With PBE, we obtain for CdSnMgO₃ (space group Pmm2) an orientationally averaged effective hole mass (harmonic average) of 1.363 m0.